Computed values

We ran HSE06 on triclinic C<sub>17</sub>H<sub>15</sub>CuNO<sub>4</sub> (P-1, No. 2) and found that its calculated bandgap energy is 3.34 eV. When KNiBr3 (Pnma) is calculated with r2SCAN+U+rVV10, the average Bader charge of K is 0.84 e, the average Bader charge of Ni is 1.03 e and the average Bader charge of Br is -0.62 e. We ran r²SCAN on monoclinic Sr<sub>2</sub>Pd<sub>6</sub>ZnSi (C2/m, No. 12) and found that its Pd 4d PDOS per atom integrated over occupied states is 9.5, its centroid of the occupied Pd 4d PDOS (E<sub>F</sub> = 0) is -2.78 eV, its Zn 3d PDOS per atom integrated over occupied states is 10, its centroid of the occupied Zn 3d PDOS (E<sub>F</sub> = 0) is -7.14 eV, its Si 3p PDOS per atom integrated over occupied states is 2.8 and its centroid of the occupied Si 3p PDOS (E<sub>F</sub> = 0) is -3.65 eV. We ran r²SCAN on YSb3O9 (Cmcm) and found that its shear elastic modulus is 55.4 GPa, its Young's modulus is 148 GPa, its Poisson's ratio (μ) is 0.34, its theoretical density is 6.03 g/cc, its bulk modulus −V(∂P/∂V) is 152 GPa and its A<sub>U</sub> is 5.9. We ran r2SCAN+rVV10 on monoclinic K(NH<sub>3</sub>)<sub>2</sub>S (C2/c, No. 15) and found that its S 3p PDOS per atom integrated over occupied states is 4.7 and its centroid of the occupied S 3p PDOS (E<sub>F</sub> = 0) is -2.32 eV. We ran r²SCAN on hexagonal LiNdSn (P6<sub>3</sub>mc, No. 186) and found that its mean interband ε″ (800–2500 nm) is 18. When monoclinic AgScTe<sub>3</sub> (P2<sub>1</sub>/m, No. 11) is calculated with r2SCAN+rVV10, the CIE 1976 lightness is 71, the colour parameter a* is -2, the b* value is -2 and the CIELAB chroma C* is 3. When tetragonal ScTa<sub>4</sub>Mn<sub>5</sub> (P4/mmm, No. 123) is calculated with r²SCAN, the average Bader volume per Sc atom is 12.7 Å^3, the average Bader volume per Ta atom is 15.3 Å^3 and the average Bader volume per Mn atom is 15.8 Å^3. We ran r²SCAN on orthorhombic Hf<sub>2</sub>Zn<sub>3</sub>In<sub>3</sub> (Pmmm, No. 47) and found that its CIE 1976 lightness is 80, its colour parameter a* is 0.00, its b* value is -1 and its CIELAB chroma C* is 2. When SrFeCoGe2 (I-4m2) is calculated with r²SCAN, the Ge 4p PDOS per atom integrated over occupied states is 3.4 and the centroid of the occupied Ge 4p PDOS (E<sub>F</sub> = 0) is -2.83 eV. We ran HSE06 on monoclinic ZnSn<sub>2</sub>Se<sub>4</sub> (C2, No. 5) and found that its calculated bandgap energy is 0.53 eV. We ran r²SCAN on cubic ScCoRuGe (F-43m, No. 216) and found that its 400–700 nm absorption cross section per volume of a sphere in water in the small-particle limit is 11 μm²/μm³ and its 700–1350 nm absorption cross section per volume of a sphere in water in the small-particle limit is 3.2 μm²/μm³. We ran r2SCAN+rVV10 shifted to the HSE06 gap on LaAt3 (Cmcm) and found that its refractive index at 589 nm for light polarized along a is 2.71, its refractive index n along [010] at λ = 589 nm is 2.54 and its refractive index along the c axis at 589 nm is 2.74. When FeRuSb4 (P2/m) is calculated with r²SCAN, the volume is 21.1 Å³/atom. We ran r2SCAN+rVV10 on C5H9NO6S (P-1) and found that its rate of change of the band gap with pressure is -117 meV/GPa, its calculated volume deformation potential of the band gap a<sub>V</sub> is 1.63 eV, its calculated logarithmic volume derivative of the minimum direct bandgap is 0.97 eV and its bulk modulus −V(∂P/∂V) is 13.8 GPa. We ran r²SCAN on Nb4CoAs (P4/mcc) and found that its As 4p PDOS per atom integrated over occupied states is 3.5 and its centroid of the occupied As 4p PDOS (E<sub>F</sub> = 0) is -4.99 eV.